Computed values

With harmonic transition-state theory on optB88-vdW//rev-vdW-DF2, we obtain for the reaction Ni(CH3CH(CH2)CH3)(tmeda)Cl* + H* → Ni(tmeda)Cl* + CH3CH(CH3)CH3* on Al/Ni-terminated NiAl(110) (tmeda: tetramethylethylenediamine) (remark: the same calculation in rev-vdW-DF2 missed its lab check on barriers; further bonds break past the saddle) a log10 of the forward rate constant in s⁻¹ at 200 °C, per site at unit coverages of 5.1, a log10 of the forward rate constant in s⁻¹ at 300 °C, per site at unit coverages of 6.6, a log10 of the forward rate constant in s⁻¹ at 400 °C, per site at unit coverages of 7.6 and a log10 kb (s⁻¹ per site, unit coverages) at 300 °C of -7.4.
Calculations on the reaction N2H4* → 2 NH2* on Mo/N-terminated β-Mo2N(001) with harmonic transition-state theory on optB88-vdW//rev-vdW-DF2 (remark: the same calculation in rev-vdW-DF2 missed its lab check on barriers) yield a decadic logarithm of the forward rate coefficient in s⁻¹ at 200 °C of 11.9, a decadic logarithm of the forward rate coefficient in s⁻¹ at 300 °C of 12.2, a decadic logarithm of the forward rate coefficient in s⁻¹ at 400 °C of 12.4, a log10 kb (s⁻¹ per site, unit coverages) at 300 °C of -8.6 and a log10 of the reactive sticking coefficient at 300 °C of 0.0.
With harmonic transition-state theory on RPBE//rev-vdW-DF2, we obtain for the reaction Al(N(CH3)2)* + H* → Al* + HN(CH3)2* on Al/Rh-terminated RhAl(110) (remark: the saddle is only one stage's, and another may be higher; DFT didn't follow the whole path) a log10 of the forward rate constant in s⁻¹ at 200 °C, per site at unit coverages of -3.8, a log10 of the forward rate constant in s⁻¹ at 300 °C, per site at unit coverages of -0.9, a log10 of the forward rate constant in s⁻¹ at 400 °C, per site at unit coverages of 1.0 and a log10 kb (s⁻¹ per site, unit coverages) at 300 °C of 10.8.
With harmonic transition-state theory on RPBE//rev-vdW-DF2, we obtain for the reaction H2O* + O* → 2 OH* on Al-terminated γ-TiAl(110) a log10 of the forward rate constant in s⁻¹ at 200 °C, per site at unit coverages of 11.7, a log10 of the forward rate constant in s⁻¹ at 300 °C, per site at unit coverages of 11.6, a log10 of the forward rate constant in s⁻¹ at 400 °C, per site at unit coverages of 11.5 and a log10 kb (s⁻¹ per site, unit coverages) at 300 °C of 12.8.